{"compound": "amorphous TiO2 with 4.1 OH per nm²", "system": "reaction O-H* + Ru(EtCp)2 → O-Ru(EtCp)* + EtCpH (Ru(EtCp)2 = bis(ethylcyclopentadienyl)ruthenium) at a full inhibitor layer of ethanol (bound by EtOH + OH* → C2H5O* + H2O; 4.1 per nm²), less one molecule per cell,, 1.46 nm² cell", "method": "r2SCAN+rVV10", "remark": "an unconfirmed saddle; one patch of a glass that a learned potential made", "reacting H-C distance at the transition state [Å]": 1.40, "reacting Ru-O distance at the transition state [Å]": 2.11, "reacting O-H distance at the transition state [Å]": 1.22, "reacting Ru-C distance at the transition state (shortest of 5) [Å]": 2.17, "reacting Ru-C distance at the transition state (longest of 5) [Å]": 3.20}